DFT results

Formula	Space group	Case	Theory	Remark	Result
gas-phase reaction In(NMe2)2(OiPr) → In(NMe2)(OiPr) + NMe2	-	-	a collision-limit estimate on ωB97M-V//PBE0-D3(BJ)	not checked against measurements	log10 of the upper limit to the high-pressure-limit rate constant (s⁻¹) at 200 °C -5.3; log10 of the upper limit to the high-pressure-limit rate constant (s⁻¹) at 300 °C -0.9; log10 of the upper limit to the high-pressure-limit rate constant (s⁻¹) at 400 °C 2.2
bixbyite In2O3	Ia-3	interstitial H next to interstitial O, charge 0, spin 1/2, about C1 symmetry, nucleus: H with 1 O at 0.98 Å, part of the defect, 3.44 Å from the atom with the most spin	DD-PBE0 on HSE06 geometries	this charge is never the stable one	isotropic ¹H HFCC a_iso 0.74 MHz; ¹H anisotropic hyperfine constant b (A∥ = a + 2b) 1.74 MHz; atomic spin population (Voronoi partitioning) 0.001 electrons